DFT results

With r²SCAN, we obtain for an O atom (bonded to 2 In, 1 Ga and 1 Zn; 3.51 Å from the defect) at interstitial H (charge -1; as a hydroxyl; nearest metals Ga at 2.4 Å, Zn at 2.7 Å, Ga at 2.8 Å, Zn at 2.8 Å and Zn at 3.0 Å) in amorphous In-Ga-Zn oxide (In:Ga:Zn = 3:1:1) (remark: not checked against measurements; a learned potential made the glass; it may ionize in a larger cell; metals trap two of the electrons, and in HSE06 such forms are almost never as stable as charge +1; includes a lasting rearrangement of the glass; without the cell's charged background, about 0.2 eV higher per unit of positive charge; with the core hole its sign may differ) an O 1s binding energy shift in the initial-state approximation, relative to the O mean in the pristine film of -0.35 eV and a change in the atom's initial-state O 1s binding energy on introducing the defect of 0.06 eV. With vdW-DF2, we obtain for SiHMe3 adsorbed on Ru(0001), with a full layer of H in fcc hollows (associative (non-dissociative) adsorption at 0.99 nm⁻²) (remark: not checked against measurements) an adsorption energy (negative if bound) of -0.32 eV. Calculations on zinc blende Al₀.₈₃Sc₀.₁₇N with substitutional O on 6.25% of anions, charge-compensated by cation vacancies on 2.08% of the cation sublattice (fully relaxed, single Al₃₉Sc₈N₄₅O₃ SQS) with PBEsol (remark: not checked against measurements) yield a lattice constant a of 4.453 Å. With transition-state theory on r2SCAN+rVV10, we obtain for the reaction O-[C3H9Si]* + HfCp2Me2 → O-Hf(C5H5)2Me* + [C3H9Si]Me (HfCp2Me2 = bis(cyclopentadienyl)dimethylhafnium) at a full inhibitor layer of (dimethylamino)trimethylsilane (bound by SiMe3(NMe2) + H* → SiC3H9* + C2H7N; 2.8 per nm²) on amorphous SiO₂ with 4.1 OH per 100 Å² of surface (cell footprint 1.45 nm², gas pressure set to 10 Pa) (remark: not checked against measurements; a higher saddle may lie on the way; from a constrained structure, not a true saddle; one patch of a glass that a learned potential made; the slab has a lower form; with estimated vibrations) a log10 A (s⁻¹), reaction from the adsorbed state, 250 °C of 12.1 and a log10 of the surface reaction rate constant relative to the adsorbed state, k in s⁻¹, T = 250 °C of -16.7. With r²SCAN, we obtain for a Zn atom (bonded to 5 O; 3.24 Å from the defect) at interstitial H (charge -1; as H on metal; nearest metals Ga at 1.8 Å, In at 2.1 Å, Zn at 2.6 Å, Zn at 2.7 Å and In at 3.0 Å) in In-Ga-Zn oxide (amorphous, 2:1:1 metal atomic ratio) (remark: not checked against measurements; a learned potential made the glass; usually not the lowest form at this charge; without the cell's charged background, about 0.2 eV higher per unit of positive charge; with the core hole its sign may differ) a Zn 1s binding energy shift in the initial-state approximation, relative to the Zn mean in the pristine film of -0.06 eV and a change in the atom's initial-state Zn 1s binding energy on introducing the defect of 0.01 eV. Calculations on a Zn atom (bonded to 4 O; 3.37 Å from the defect) at an O vacancy (charge +2; the missing O was bonded to 1 In and 3 Zn; nearest metals Zn at 2.1 Å, In at 2.2 Å, Zn at 2.3 Å, Zn at 2.4 Å and In at 3.4 Å) in amorphous In-Zn oxide (In:Zn = 1:3) with r²SCAN (remark: not checked against measurements; a learned potential made the glass; includes a lasting rearrangement of the glass; without the cell's charged background, about 0.2 eV higher per unit of positive charge; with the core hole its sign may differ) yield a Zn 1s binding energy shift in the initial-state approximation, relative to the Zn mean in the pristine film of -0.10 eV and a change in the atom's initial-state Zn 1s binding energy on introducing the defect of 0.17 eV. With PBE0-D3(BJ) on r2SCAN+rVV10 geometries, we obtain for the reaction B-O + NH3 → B-NH2 + H-O of one molecule with one B-O bond in borosilicate glass with an atomic ratio B:Si = 4:15 (modeled as Si₃₀B₈O₇₂) (at a representative 1.36 Å B–O bond, attacked B coordinated by 3 O, leaving O by 1 B and 1 Si, B–O–Si angle 143°) (remark: not checked against measurements; the glass is a bond-switching model) an insertion energy of the intact molecule from the gas phase to a site beside the bond in the empty glass of -0.82 eV. Calculations on the reaction C2H5* → H* + C2H4(g) (β-hydride elimination; the group's β H atom goes to a surface Ga atom that is bonded to its site) at the two atoms of one dimer (As-C2H5 and bare As) on otherwise bare β2(2×4)-reconstructed GaAs(001) surface (top-layer dimer, 2.55 nm² cell) with r2SCAN+rVV10 (remark: the saddle covers only part of the step) yield a transition-state interatomic distance of the H–Ga bond made in the reaction of 1.63 Å, a d(C–H) at the TS (bond cleaved) of 1.80 Å, a R(As-C) in the transition-state geometry, shorter of the two bonds broken of 2.04 Å, a R(As-C) in the transition-state geometry, longer of the two bonds broken of 2.92 Å and a minimum possible magnitude of the imaginary frequency at the saddle point of 939 cm^-1. Calculations on the Cr + Zn system (two neutral atoms in free space) (energies in the center-of-mass system, collision at zero impact parameter, lowest state found) with scalar-relativistic ωB97M-V (remark: not checked against measurements) yield an internuclear separation at closest approach for E = 1000 eV of 0.525 Å and an internuclear separation at closest approach for E = 3000 eV of 0.3699 Å. With RPBE//rev-vdW-DF2, we obtain for the decomposition step of surface-bound cyclic C(CHCH)CCHCHCHCH to cyclic C(CHCH)CCCHCHCH plus adsorbed H on Mo(321) an activation energy (Ea) relative to the adsorbed reactant state of 0.16 eV. Calculations on In on Ta's site in amorphous Ta50Si20N30 (mean over sites) with r²SCAN (remark: a learned potential made the glass) yield a net Bader charge of In of 0.52 e, a Bader atomic volume of In of 16.4 Å3, a magnetic moment on In of 0.0 Bohr magnetons and a first-neighbour distance of the In atom of 2.29 Å. With B2GP-PLYP-D3(BJ)//ωB97X-D3(BJ), we obtain for the gas-phase dissociative electron attachment e⁻ + SnMe(SiH3) → SnMe + SiH3⁻ (remark: not checked against measurements) a thermochemical threshold at 0 K of 0.96 eV. With r²SCAN, we obtain for an O atom (bonded to 3 In and 1 Zn; to 3 In and 2 Zn without the defect; 3.08 Å from the defect) at an O vacancy holding two H (charge 0; as two H on metals; the missing O was bonded to 1 In and 3 Zn; nearest metals Zn at 1.9 Å, Zn at 2.1 Å, Zn at 2.3 Å, In at 2.6 Å and Zn at 3.1 Å) in In-Ga-Zn oxide (amorphous, 1:1:4 metal atomic ratio) (remark: such values missed their lab check; a learned potential made the glass) a ¹⁷O NMR quadrupolar coupling parameter C_Q of -0.76 MHz and a quadrupolar asymmetry parameter ηQ of 0.46. Calculations on the dissociation of rearranged IrOCl₄⁺ into IrCl₄⁺ and O in the gas phase with ωB97M-V//ωB97X-D3(BJ) (remark: not checked against measurements) yield a dissociation energy at 0 K of 2.26 eV. With HSE06 on r2SCAN geometries, we obtain for the intrinsic-type stacking fault on the (111) plane of GaSb (space group No. 216) (εzz = −3% (z ∥ plane normal), enthalpy at the corresponding fixed σzz, repeat distance 48 Å) (remark: not checked against measurements; a shift away from the gap comes only from the repetition) a calculated narrowing of the energy gap Eg of 0.104 eV, a valence band maximum relative to that of the perfect crystal of -0.008 eV and a conduction band offset relative to the perfect crystal (positive upward) of -0.112 eV. Calculations on an As atom (bonded to 3 H, and to Ti of the surface) of intact adsorbed AsH3 on bare TiSi₂ (001) substrate (C54 phase) (adsorbed at a surface density of 0.64 × 10¹⁴ per cm²) with PBEsol ΔSCF on r2SCAN+rVV10 geometries (remark: not checked against measurements; the thin slab distorts; the surface is metastable, as it has a lower form; at best metastable, as a reacted form is lower) yield an As 3d5/2 BE shift from As with 3 bonded H neighbors in AsH₃ vapor (WF of the adsorbate-free surface added) of -2.18 eV.